* Ta2Si in I4/mcm: PBEsol + SOC Drude plasma frequency 2.8 eV, vF,rms 0.37 ×10⁶ m/s, density of states at the Fermi level for both spins 0.34 per eV per atom, total e–ph coupling constant 0.26, transport EPC parameter 0.27, phonon energy ħω where cumulative λtr(ω) reaches λtr/2 15 meV
* TiNi2Cu in #59: r2SCAN Drude plasma frequency in the a direction 4.9 eV, plasma frequency along the b axis 4.5 eV, c-axis plasma frequency 3.1 eV